Relaxed structures from a DFT study of these cases:
- C on Ga's site with added H near the interface of Al2O3 on GaN(0001)
- C on Ga's site near the interface of Al2O3 on GaN(0001)

They can include metastable forms and reference structures, such as a clean host or a free molecule. Learned potentials proposed many of the starting structures, and made any amorphous part.

A periodic cell (Al52CGa74H5N75O79, charge +1, net moment 1 μB), relaxed in r2SCAN:
286
Lattice="11.4785 0 0 -0.4415 11.47 0 -0.3313 -0.3754 23.6772" pbc="T T T"
N 8.751 2.448 0.119
N 2.543 3.981 0.07
N 10.959 4.776 0.134
N 7.888 5.491 0.06
N 0.805 10.07 0.056
N 6.55 0.162 0.242
N 0.344 1.662 0.216
N 4.774 6.246 0.164
N 6.986 8.548 0.171
N 3.916 9.36 0.199
N 1.706 7.041 0.252
N 10.064 7.824 0.31
N 9.17 10.876 0.314
Ga 5.167 1.471 0.678
Ga 2.17 2.174 0.699
Ga 7.369 3.732 0.679
Ga 4.329 4.451 0.74
Ga 10.485 2.995 0.772
Ga 1.242 5.212 0.779
Ga 9.598 6.005 0.828
Ga 6.577 6.738 0.773
Ga 3.513 7.557 0.797
Ga 0.366 8.335 0.831
Ga 5.684 9.818 0.83
Ga 2.546 10.606 0.765
Ga 10.982 11.31 0.831
Ga 8.308 0.725 0.856
Ga 8.707 9.068 0.915
N 5.179 1.423 2.677
N 2.12 2.167 2.674
N 10.514 2.958 2.73
N 7.414 3.734 2.69
N 4.325 4.47 2.708
N 1.252 5.213 2.719
N 6.564 6.779 2.736
N 3.486 7.539 2.732
N 8.29 0.689 2.786
N 9.655 6.043 2.808
N 0.407 8.278 2.78
N 5.663 9.843 2.772
N 2.514 10.578 2.761
N 10.973 11.331 2.795
N 8.765 9.071 2.859
Ga 5.656 3.2 3.331
Ga 2.574 3.935 3.345
Ga 4.802 6.247 3.343
Ga 1.74 6.977 3.324
Ga 6.508 0.177 3.37
Ga 3.426 0.9 3.353
Ga 0.364 1.678 3.362
Ga 8.734 2.483 3.373
Ga 10.968 4.735 3.381
Ga 7.875 5.505 3.373
Ga 10.14 7.828 3.45
Ga 6.974 8.557 3.408
Ga 3.882 9.331 3.364
Ga 9.172 10.888 3.415
Ga 0.774 10.028 3.465
N 6.497 0.179 5.319
N 3.371 0.844 5.318
N 0.34 1.674 5.324
N 8.738 2.487 5.33
N 5.66 3.205 5.296
N 2.574 3.912 5.307
N 10.967 4.755 5.337
N 7.933 5.568 5.33
N 4.825 6.254 5.299
N 1.845 6.859 5.251
N 3.853 9.327 5.318
N 6.978 8.591 5.353
N 9.139 10.921 5.359
N 10.294 8.017 5.515
N 0.58 9.864 5.521
H 1.136 7.547 5.581
Ga 5.154 1.425 5.949
Ga 4.334 4.476 5.919
Ga 3.519 7.527 5.93
Ga 11.316 -0.062 6.028
Ga 8.247 0.716 5.975
Ga 2.1 2.157 5.984
Ga 10.501 2.967 5.983
Ga 7.423 3.765 5.955
Ga 1.263 5.167 5.969
Ga 9.704 6.072 6
Ga 6.567 6.795 5.961
Ga 8.714 9.161 6.009
Ga 5.622 9.873 5.961
Ga 2.492 10.528 6.007
C 0 8.647 6.154
N 0.213 8.437 7.607
N 8.254 0.7 7.923
N 5.143 1.462 7.892
N 2.072 2.212 7.938
N 10.496 2.977 7.939
N 7.396 3.764 7.902
N 4.298 4.521 7.86
N 1.194 5.271 7.924
N 9.598 6.051 7.924
N 6.521 6.832 7.899
N 3.407 7.589 7.866
N 8.709 9.137 7.938
N 5.597 9.899 7.903
N 2.495 10.63 7.929
N 11.35 -0.05 7.962
Ga 1.634 7.088 8.441
Ga 5.617 3.244 8.505
Ga 2.561 3.992 8.538
Ga 4.746 6.304 8.486
Ga 10.008 7.834 8.544
Ga 6.932 8.636 8.53
Ga 3.838 9.372 8.541
Ga 6.478 0.22 8.565
Ga 3.398 0.944 8.585
Ga 0.323 1.704 8.643
Ga 8.714 2.477 8.553
Ga 10.886 4.766 8.582
Ga 7.822 5.548 8.563
Ga 0.737 10.13 8.571
Ga 9.145 10.92 8.606
N 5.61 3.267 10.431
N 4.751 6.335 10.401
N 1.647 7.071 10.445
N 6.457 0.269 10.508
N 3.373 0.939 10.533
N 8.72 2.474 10.485
N 2.578 4 10.489
N 10.854 4.765 10.544
N 7.791 5.556 10.518
N 10.053 7.786 10.49
N 6.957 8.686 10.453
N 3.827 9.389 10.468
N 0.764 10.027 10.525
N 9.182 10.913 10.54
N 0.322 1.654 10.626
Ga 1.203 5.252 10.97
Ga 7.371 3.74 11.055
Ga 4.355 4.572 11.07
Ga 6.479 6.887 11.072
Ga 3.449 7.602 11.057
Ga 8.745 9.13 11.087
Ga 5.601 9.943 11.073
Ga 8.245 0.695 11.194
Ga 5.116 1.537 11.178
Ga 2.101 2.235 11.192
Ga 10.456 2.95 11.152
Ga 0.312 8.256 11.229
Ga 2.507 10.621 11.188
Ga 9.517 6.046 11.26
Ga -0.537 11.286 11.292
H 8.266 0.636 12.725
O 1.106 5.062 12.804
O 6.551 7.405 12.83
O 7.305 3.38 12.873
O 4.765 4.794 12.906
O 3.84 7.519 12.863
O 9.062 8.958 12.905
O 5.292 10.025 12.878
O 4.752 1.958 12.955
O 1.834 2.479 13.022
O 10.395 3.027 13.077
O 9.022 6.149 13.116
O 0.219 7.859 13.122
O -0.26 10.704 13.073
O 2.526 10.835 13.063
Al 8.114 7.681 13.655
Al 5.6 3.324 13.751
Al 0.522 3.615 13.782
Al 5.261 8.414 13.803
Al 8.724 2.917 13.886
Al 4.017 6.085 13.902
Al 0.842 6.398 13.923
Al 4.123 10.94 13.955
Al 10.555 9.197 14.064
Al 1.12 11.122 14.291
Al 2.871 2.394 14.485
O 8.668 1.344 14.748
O -0.277 5.244 14.814
O 2.423 6.203 14.755
O 6.956 8.642 14.845
Al 9.344 5.753 14.899
O 5.559 0.481 15.009
O 4.127 3.607 14.989
O 5.065 6.888 15.046
O 4.222 9.447 14.971
O 9.655 7.636 15.088
O 3.086 0.724 15.171
O 0.435 0.773 15.176
O 6.662 2.987 15.223
O 8.979 4.038 15.175
O 0.704 9.604 15.214
O 9.44 10.255 15.201
O 1.381 3.138 15.337
Al 10.156 0.51 15.369
Al 7.042 1.185 15.594
O 7.522 5.959 15.631
Al 7.96 9.652 15.936
Al 6.494 7.334 16.114
Al 7.466 4.237 16.282
Al 4.525 0.847 16.499
Al 2.425 6.501 16.505
Al 0.642 1.991 16.627
Al -0.152 5.087 16.626
O 7.272 11.108 16.564
Al 4.343 3.969 16.719
Al 4.071 9.171 16.662
O 10.339 1.468 16.832
O 2.596 8.222 16.845
O 9.73 5.836 16.95
O 0.743 6.533 16.885
Al 0.974 9.082 16.88
Al 9.619 7.621 17.018
O 7.969 8.28 17.071
O 6.163 1.452 17.212
O 3.82 2.368 17.267
O 5.33 8.063 17.348
O 5.923 4.535 17.36
O 3.226 5.218 17.414
O 10.761 8.916 17.43
O 0.03 3.58 17.501
O 3.989 10.764 17.465
O 8.509 3.826 17.766
Al 9.554 2.457 18.03
Al 7.153 0.372 18.085
O 1.526 1.398 18.112
O 1.555 9.849 18.469
Al 9.065 5.367 18.693
O 8.502 1.187 18.77
Al 3.296 2.312 18.954
O 9.7 7.225 19
Al 5.08 7.682 19.064
Al 10.277 9.313 19.114
Al 1.541 -0.023 19.2
Al 5.898 4.635 19.189
O 5.915 10.8 19.261
O -0.622 11.029 19.31
Al 0.316 3.479 19.379
O 2.145 3.674 19.364
Al 2.933 5.323 19.376
O 4.656 6.013 19.428
O 3.752 8.815 19.433
O 8.69 10.124 19.375
Al 4.101 10.655 19.364
O 10.571 2.205 19.497
O 10.708 4.964 19.45
O 1.674 6.643 19.46
O 3.396 0.6 19.604
Al 9.873 0.506 19.692
O 4.815 3.266 19.666
O 7.54 5.207 19.706
Al 1.946 8.447 19.651
Al -0.196 6.67 19.821
O 6.502 8.101 19.949
Al 7.119 9.694 19.883
O 0.114 8.507 20.086
O 1.585 -0.287 21.148
O 6.741 2.067 21.348
O 0.541 3.623 21.315
O 3.054 5.133 21.307
O 3.988 10.62 21.334
O 9.342 0.626 21.431
Al 5.251 2.926 21.544
O 5.821 4.757 21.542
O 2.045 8.643 21.479
O 3.422 2.273 21.565
O 8.967 3.849 21.587
Al 7.614 5.125 21.645
O 10.789 6.314 21.567
Al 3.171 0.448 21.682
O 8.029 6.915 21.74
O 7.251 9.758 21.656
O 4.842 7.64 21.763
O 10.038 9.257 21.769
Al 0.481 9.585 21.77
Al 8.355 2.124 21.904
Al 2.246 3.631 21.852
Al 10.611 4.513 21.92
Al 6.642 8.068 21.899
Al 4.495 5.887 21.976
Al 3.671 9.001 22.014
Al 9.637 7.52 22.157
Al 8.777 10.473 22.163
H 6.253 -0.239 22.898
H -0.018 1.247 22.872
H 1.367 6.698 22.908
N 3.101 0.488 23.669
N 5.279 2.848 23.66

A periodic cell (Al52CGa74H5N75O79, charge +3, net moment 1 μB), relaxed in r2SCAN:
286
Lattice="11.4785 0 0 -0.4415 11.47 0 -0.3313 -0.3754 23.6772" pbc="T T T"
N 0.799 10.114 0.027
N 8.745 2.462 0.137
N 2.53 4.033 0.089
N 10.945 4.802 0.13
N 7.864 5.513 0.078
N 0.35 1.711 0.175
N 4.736 6.287 0.204
N 6.979 8.554 0.178
N 3.913 9.373 0.192
N 6.547 0.164 0.251
N 1.679 7.08 0.264
N 10.05 7.847 0.298
N 9.152 10.892 0.296
N 5.628 3.237 0.416
Ga 5.153 1.403 0.739
Ga 2.166 2.215 0.699
Ga 2.554 10.647 0.712
Ga 10.489 3.018 0.762
Ga 7.457 3.773 0.767
Ga 4.258 4.538 0.821
Ga 1.209 5.267 0.806
Ga 9.586 6.032 0.817
Ga 6.554 6.761 0.799
Ga 3.462 7.601 0.843
Ga 0.343 8.388 0.806
Ga 5.681 9.816 0.835
Ga 10.965 11.365 0.767
Ga 8.305 0.732 0.866
Ga 8.701 9.085 0.911
N 5.205 1.445 2.71
N 2.12 2.233 2.674
N 10.502 2.986 2.718
N 7.428 3.75 2.742
N 2.576 10.663 2.681
N 10.954 11.417 2.711
N 8.298 0.69 2.795
N 4.299 4.519 2.768
N 1.213 5.303 2.777
N 9.627 6.051 2.797
N 6.517 6.798 2.765
N 3.387 7.579 2.814
N 0.369 8.398 2.759
N 5.666 9.848 2.781
N 8.772 9.073 2.868
Ga 3.439 0.97 3.345
Ga 0.359 1.726 3.346
Ga 5.651 3.235 3.349
Ga 0.824 10.191 3.319
Ga 6.525 0.178 3.388
Ga 8.743 2.477 3.393
Ga 2.535 4.003 3.373
Ga 10.93 4.746 3.391
Ga 7.845 5.531 3.385
Ga 4.744 6.307 3.392
Ga 1.6 7.092 3.414
Ga 10.143 7.813 3.413
Ga 6.981 8.57 3.423
Ga 3.874 9.38 3.367
Ga 9.202 10.893 3.393
N 6.525 0.17 5.33
N 3.452 0.99 5.3
N 0.354 1.728 5.307
N 8.733 2.45 5.343
N 5.644 3.251 5.305
N 2.527 4.02 5.328
N 10.915 4.711 5.347
N 7.84 5.54 5.333
N 4.687 6.332 5.342
N 3.866 9.361 5.324
N 0.861 10.329 5.252
N 9.218 10.863 5.347
N 7.045 8.574 5.369
N 1.328 7.16 5.494
N 10.412 7.755 5.495
H 0.648 9.398 5.576
Ga 4.309 4.514 5.945
Ga 11.387 -0.021 5.979
Ga 8.291 0.66 5.976
Ga 5.213 1.467 5.955
Ga 2.109 2.214 5.98
Ga 10.491 2.933 5.996
Ga 7.404 3.729 5.968
Ga 1.167 5.167 6.038
Ga 9.589 5.921 6.016
Ga 6.505 6.808 5.975
Ga 3.369 7.62 5.998
Ga 8.819 9.101 6.022
Ga 5.666 9.856 5.969
Ga 2.617 10.696 5.961
C 0.184 7.688 6.172
N 0.263 8.001 7.506
N -0.082 -0.12 7.923
N 8.294 0.639 7.918
N 5.179 1.431 7.894
N 2.094 2.172 7.932
N 10.509 2.916 7.947
N 7.407 3.711 7.907
N 4.306 4.493 7.876
N 9.575 5.957 7.93
N 6.526 6.798 7.903
N 3.405 7.561 7.906
N 8.768 9.069 7.934
N 5.63 9.86 7.904
N 2.542 10.607 7.896
N 1.202 5.193 7.969
Ga 5.63 3.214 8.518
Ga 4.759 6.278 8.499
Ga 1.684 6.983 8.53
Ga 10.014 7.729 8.545
Ga 6.965 8.595 8.531
Ga 6.51 0.183 8.57
Ga 3.439 0.932 8.591
Ga 0.347 1.664 8.645
Ga 8.726 2.422 8.56
Ga 2.581 3.939 8.564
Ga 10.884 4.701 8.616
Ga 7.805 5.493 8.582
Ga 3.871 9.345 8.553
Ga 0.825 10.199 8.603
Ga 9.186 10.864 8.598
N 5.626 3.234 10.433
N 4.766 6.307 10.405
N 6.984 8.649 10.448
N 6.481 0.233 10.506
N 3.394 0.902 10.529
N 8.738 2.428 10.487
N 2.598 3.955 10.505
N 7.801 5.519 10.525
N 1.673 7.017 10.489
N 10.081 7.737 10.477
N 3.85 9.355 10.47
N 0.789 9.979 10.509
N 9.213 10.867 10.522
N 0.344 1.608 10.619
N 10.87 4.719 10.563
Ga 1.22 5.198 10.999
Ga 7.389 3.7 11.054
Ga 4.376 4.542 11.074
Ga 6.493 6.851 11.083
Ga 3.475 7.57 11.078
Ga 8.77 9.088 11.083
Ga 5.63 9.908 11.076
Ga 8.271 0.648 11.195
Ga 5.141 1.504 11.18
Ga 2.123 2.191 11.206
Ga 10.472 2.901 11.158
Ga 0.329 8.207 11.237
Ga 2.541 10.586 11.195
Ga 9.529 6.005 11.268
Ga -0.524 11.25 11.295
H 8.312 0.563 12.724
O 1.128 5.033 12.825
O 6.557 7.39 12.831
O 4.755 1.947 12.944
O 7.324 3.345 12.866
O 4.811 4.794 12.89
O 3.851 7.495 12.876
O 9.077 8.929 12.898
O 5.296 10.003 12.872
O 1.829 2.442 13.027
O 10.41 3 13.076
O 9.039 6.137 13.106
O 0.236 7.839 13.119
O -0.243 10.678 13.062
O 2.529 10.809 13.052
Al 5.611 3.315 13.728
Al 8.114 7.663 13.659
Al 0.527 3.593 13.786
Al 5.264 8.397 13.806
Al 8.742 2.903 13.878
Al 4.034 6.055 13.911
Al 0.86 6.383 13.929
Al 4.126 10.921 13.943
Al 10.561 9.175 14.068
Al 1.125 11.111 14.289
Al 2.873 2.379 14.482
O 8.669 1.338 14.742
O -0.268 5.236 14.818
O 2.436 6.197 14.763
O 6.956 8.641 14.837
O 4.113 3.631 14.937
Al 9.368 5.751 14.878
O 5.571 0.467 14.986
O 4.219 9.437 14.966
O 3.09 0.698 15.144
O 5.073 6.873 15.055
O 9.688 7.632 15.082
O 0.425 0.758 15.181
O 6.658 2.988 15.209
O 8.996 4.033 15.162
O 0.705 9.595 15.215
O 9.437 10.243 15.193
O 1.381 3.121 15.34
Al 10.145 0.495 15.373
Al 7.044 1.188 15.578
O 7.559 5.983 15.571
Al 7.953 9.653 15.929
Al 6.503 7.33 16.104
Al 7.483 4.257 16.225
Al 4.535 0.83 16.459
Al 2.423 6.509 16.504
Al 0.611 1.991 16.604
Al -0.154 5.094 16.629
O 7.28 11.116 16.562
Al 4.335 3.986 16.66
Al 4.068 9.175 16.656
O 10.324 1.467 16.837
O 0.74 6.541 16.884
O 2.595 8.227 16.867
Al 0.97 9.088 16.884
O 9.731 5.843 16.962
Al 9.63 7.629 16.997
O 7.976 8.274 17.06
O 6.148 1.454 17.193
O 3.797 2.368 17.159
O 5.92 4.619 17.235
O 5.338 8.085 17.339
O 3.213 5.205 17.404
O 10.759 8.927 17.442
O 0.016 3.583 17.507
O 3.972 10.774 17.458
O 8.481 3.848 17.756
Al 9.536 2.478 18.023
Al 7.145 0.382 18.07
O 1.533 1.392 18.095
O 1.553 9.87 18.478
Al 9.049 5.39 18.69
O 8.47 1.223 18.779
Al 3.111 2.266 18.759
Al 5.898 4.736 19.018
O 9.689 7.24 19.017
Al 5.074 7.717 19.052
Al 10.249 9.314 19.122
Al 1.512 -0.03 19.223
Al 2.933 5.325 19.347
O 5.897 10.83 19.259
O -0.645 11.04 19.33
Al 0.286 3.501 19.392
O 2.124 3.667 19.351
O 4.655 6.044 19.385
O 3.747 8.837 19.442
O 8.665 10.149 19.377
Al 4.083 10.681 19.35
O 10.561 2.213 19.494
O 4.822 3.35 19.458
O 10.677 4.97 19.479
O 1.665 6.645 19.456
O 3.397 0.667 19.611
Al 1.942 8.453 19.647
Al 9.841 0.523 19.691
O 7.493 5.223 19.694
Al -0.204 6.684 19.827
O 6.492 8.117 19.949
Al 7.093 9.717 19.883
O 0.109 8.524 20.088
O 1.6 -0.247 21.142
Al 5.203 2.992 21.147
O 0.542 3.638 21.326
O 3.054 5.152 21.282
O 3.983 10.644 21.325
O 9.274 0.651 21.426
O 6.627 2.1 21.488
O 2.039 8.663 21.474
O 3.535 2.363 21.611
O 8.923 3.855 21.592
O 5.76 4.714 21.605
Al 7.565 5.125 21.646
O 10.777 6.33 21.572
Al 3.205 0.498 21.658
O 8.002 6.907 21.742
Al 0.476 9.61 21.747
O 7.219 9.77 21.659
O 4.834 7.636 21.768
O 10.012 9.274 21.752
Al 8.299 2.141 21.928
Al 2.253 3.671 21.863
Al 10.59 4.528 21.905
Al 6.628 8.074 21.894
Al 4.466 5.898 22.011
Al 3.669 9.013 21.996
Al 9.614 7.534 22.14
Al 8.747 10.486 22.147
H 0.004 1.329 22.83
H 6.236 -0.235 22.905
H 1.355 6.729 22.92
N 3.107 0.542 23.645

A periodic cell (Al52CGa74H5N75O79, charge +3, net moment 1 μB), relaxed in r2SCAN:
286
Lattice="11.4785 0 0 -0.4415 11.47 0 -0.3313 -0.3754 23.6772" pbc="T T T"
N 2.548 4.008 0.036
N 7.82 5.512 0.049
N 0.8 10.106 0.034
N 0.353 1.68 0.13
N 8.705 2.449 0.085
N 6.529 0.173 0.237
N 10.941 4.806 0.226
N 4.727 6.282 0.201
N 1.692 7.111 0.218
N 6.97 8.562 0.184
N 3.907 9.37 0.2
N 10.04 7.873 0.282
N 9.146 10.898 0.294
Ga 5.159 1.494 0.658
Ga 2.167 2.208 0.665
Ga 10.451 2.926 0.653
Ga 7.343 3.744 0.663
Ga 4.322 4.471 0.741
Ga 1.319 5.291 0.687
Ga 9.491 6.095 0.732
Ga 2.557 10.647 0.717
Ga 8.281 0.729 0.845
Ga 6.525 6.769 0.787
Ga 3.474 7.598 0.842
Ga 0.341 8.386 0.793
Ga 5.668 9.834 0.83
Ga 10.964 11.345 0.764
Ga 8.685 9.102 0.907
Ga 10.939 4.774 2.634
N 5.195 1.458 2.663
N 2.105 2.231 2.657
N 10.489 2.947 2.651
N 7.405 3.743 2.68
N 4.3 4.504 2.72
N 1.26 5.322 2.701
N 9.591 6.078 2.748
N 0.36 8.381 2.746
N 2.564 10.652 2.69
N 10.947 11.409 2.714
N 8.29 0.696 2.781
N 6.511 6.796 2.76
N 3.384 7.574 2.815
N 5.66 9.852 2.779
N 8.765 9.074 2.868
Ga 3.441 0.967 3.319
Ga 0.36 1.718 3.34
Ga 5.64 3.229 3.324
Ga 2.547 3.993 3.341
Ga 0.812 10.164 3.321
Ga 6.505 0.192 3.363
Ga 8.717 2.49 3.364
Ga 7.823 5.507 3.358
Ga 4.735 6.285 3.368
Ga 1.601 7.1 3.415
Ga 10.137 7.823 3.417
Ga 6.971 8.569 3.418
Ga 3.873 9.377 3.366
Ga 9.187 10.898 3.389
H 10.908 4.616 4.58
N 0.863 10.372 5.236
N 6.512 0.173 5.316
N 3.432 0.978 5.29
N 0.339 1.713 5.309
N 8.731 2.458 5.327
N 5.641 3.247 5.292
N 2.516 4.024 5.31
N 7.843 5.54 5.316
N 4.681 6.323 5.33
N 3.87 9.356 5.324
N 9.199 10.868 5.346
N 7.039 8.571 5.367
N 1.329 7.177 5.489
N 10.412 7.773 5.492
N 10.912 4.7 5.585
Ga 4.309 4.508 5.939
Ga 11.366 -0.058 5.998
Ga 8.271 0.664 5.97
Ga 5.2 1.462 5.951
Ga 2.098 2.211 5.98
Ga 7.399 3.73 5.968
Ga 6.494 6.805 5.968
Ga 3.376 7.621 5.997
Ga 8.806 9.109 6.025
Ga 5.665 9.859 5.966
Ga 2.61 10.666 5.973
Ga 10.464 2.862 6.071
Ga 1.226 5.203 6.084
Ga 9.55 5.98 6.056
C 0.195 7.743 6.162
N 0.272 8.045 7.5
N -0.089 -0.123 7.937
N 8.287 0.645 7.915
N 5.171 1.433 7.891
N 2.084 2.176 7.934
N 7.406 3.715 7.91
N 4.3 4.492 7.873
N 6.523 6.795 7.901
N 3.407 7.562 7.908
N 8.763 9.074 7.937
N 5.628 9.861 7.902
N 2.538 10.604 7.904
N 10.5 2.904 7.995
N 1.206 5.208 8
N 9.571 5.974 7.958
Ga 5.625 3.214 8.523
Ga 4.757 6.275 8.508
Ga 1.686 7.003 8.549
Ga 6.96 8.595 8.537
Ga 6.504 0.184 8.571
Ga 3.431 0.93 8.596
Ga 8.709 2.419 8.591
Ga 2.582 3.938 8.584
Ga 10.879 4.704 8.637
Ga 7.796 5.496 8.602
Ga 10.015 7.747 8.563
Ga 3.872 9.348 8.56
Ga 0.818 10.176 8.6
Ga 9.176 10.868 8.61
Ga 0.348 1.653 8.675
N 5.623 3.235 10.438
N 4.765 6.303 10.417
N 6.479 0.235 10.504
N 3.39 0.902 10.533
N 8.729 2.427 10.511
N 2.596 3.955 10.52
N 7.797 5.518 10.543
N 1.673 7.022 10.504
N 10.079 7.74 10.493
N 6.981 8.65 10.453
N 3.849 9.358 10.476
N 0.787 9.977 10.516
N 9.209 10.871 10.533
N 0.342 1.606 10.64
N 10.865 4.719 10.579
Ga 1.218 5.199 11.015
Ga 7.381 3.699 11.08
Ga 4.374 4.538 11.095
Ga 6.492 6.855 11.1
Ga 3.477 7.574 11.089
Ga 8.766 9.091 11.097
Ga 5.627 9.912 11.086
Ga 8.262 0.645 11.216
Ga 5.139 1.501 11.185
Ga 2.122 2.189 11.225
Ga 10.466 2.9 11.185
Ga 2.537 10.587 11.211
Ga 9.526 6.005 11.292
Ga 0.327 8.21 11.258
Ga -0.524 11.246 11.313
H 8.292 0.544 12.743
O 1.113 5.031 12.837
O 6.568 7.396 12.845
O 7.313 3.34 12.886
O 4.794 4.774 12.919
O 3.868 7.508 12.881
O 9.084 8.935 12.908
O 5.303 10.021 12.881
O 4.764 1.924 12.95
O 1.832 2.442 13.038
O 10.401 3.001 13.099
O 9.033 6.13 13.13
O 0.23 7.829 13.132
O -0.236 10.678 13.079
O 2.532 10.81 13.069
Al 8.129 7.671 13.679
Al 5.604 3.29 13.764
Al 0.523 3.591 13.807
Al 5.278 8.416 13.821
Al 8.726 2.906 13.915
Al 4.051 6.07 13.914
Al 0.862 6.379 13.949
Al 4.131 10.946 13.963
Al 10.566 9.181 14.089
Al 1.131 11.092 14.325
Al 2.865 2.365 14.503
O 8.674 1.331 14.759
O -0.263 5.234 14.84
O 2.454 6.177 14.755
Al 9.359 5.743 14.916
O 6.963 8.643 14.851
O 5.568 0.484 15.017
O 4.13 3.572 14.988
O 4.238 9.451 14.975
O 5.078 6.88 15.068
O 9.649 7.63 15.095
O 0.45 0.744 15.222
O 3.098 0.691 15.169
O 6.674 2.983 15.229
O 8.982 4.037 15.192
O 0.698 9.554 15.218
O 9.443 10.256 15.21
O 1.39 3.117 15.345
Al 10.167 0.512 15.395
Al 7.049 1.182 15.606
O 7.542 5.97 15.652
Al 7.958 9.662 15.941
Al 6.503 7.34 16.131
Al 7.459 4.245 16.282
Al 4.531 0.846 16.506
Al 2.467 6.514 16.492
Al -0.114 5.148 16.65
O 7.271 11.113 16.578
Al 0.649 2.018 16.651
Al 4.325 3.957 16.716
Al 4.091 9.188 16.667
O 10.343 1.538 16.826
O 0.755 6.652 16.805
O 2.645 8.218 16.859
Al 0.961 8.965 16.873
O 9.757 5.849 16.981
Al 9.597 7.628 17.022
O 7.961 8.293 17.084
O 6.158 1.463 17.22
O 3.801 2.36 17.267
O 5.903 4.544 17.342
O 3.183 5.192 17.42
O 5.344 8.082 17.358
O 10.739 8.91 17.439
O 0.112 3.65 17.526
O 3.995 10.772 17.479
O 8.495 3.85 17.778
Al 9.505 2.462 18.039
Al 7.133 0.371 18.093
O 1.53 1.426 18.147
O 1.538 9.821 18.458
Al 9.053 5.38 18.71
O 8.486 1.185 18.772
Al 3.254 2.304 18.945
O 9.676 7.225 19.038
Al 5.072 7.691 19.064
Al 10.272 9.328 19.111
Al 1.54 -0.039 19.182
Al 5.871 4.649 19.16
O 5.91 10.799 19.273
O -0.628 11.044 19.291
Al 0.294 3.493 19.39
Al 2.92 5.332 19.377
O 4.636 6.024 19.408
O 1.641 6.643 19.441
O 8.688 10.134 19.398
Al 4.1 10.656 19.372
O 10.545 2.226 19.489
O 2.13 3.673 19.453
O 10.68 4.969 19.504
O 3.747 8.819 19.459
O 3.393 0.596 19.611
Al 1.938 8.448 19.649
Al 9.867 0.514 19.685
O 4.784 3.293 19.651
O 7.51 5.208 19.712
Al -0.216 6.681 19.845
Al 7.113 9.687 19.878
O 6.493 8.095 19.959
O 0.098 8.517 20.101
O 1.578 -0.279 21.135
O 6.712 2.1 21.319
O 3.026 5.18 21.314
O 3.984 10.628 21.347
O 9.324 0.649 21.421
O 0.499 3.623 21.36
Al 5.22 2.953 21.51
O 2.032 8.64 21.483
O 3.418 2.288 21.557
O 8.945 3.877 21.626
O 5.779 4.779 21.56
Al 7.57 5.141 21.62
O 10.782 6.336 21.603
Al 3.169 0.462 21.651
O 8.012 6.922 21.747
Al 0.473 9.6 21.747
O 7.231 9.763 21.657
Al 2.236 3.646 21.784
O 4.834 7.646 21.779
O 10.025 9.29 21.763
Al 8.322 2.137 21.866
Al 10.587 4.544 21.922
Al 6.624 8.076 21.897
Al 4.463 5.91 22.003
Al 3.662 9.005 22.003
Al 9.615 7.561 22.12
Al 8.752 10.493 22.139
H 0.033 1.262 22.786
H 6.23 -0.242 22.892
H 1.397 6.809 22.877
N 3.094 0.527 23.645
N 5.263 2.871 23.661
